Calculations on a Pb_Sn center in tetragonal Ga₂SnBi₂ [I4/mmm, no. 139] (1 in 5) with HSE yield a substitution energy of -0.12 eV.
Calculations on a Snᵢ⁰ center in orthorhombic In₃Sn₅ [Pmmm, no. 47] (32-atom cell) with BEEF-vdW yield a density of states within about 0.4 eV of the Fermi energy of 0.508 states/eV per atom.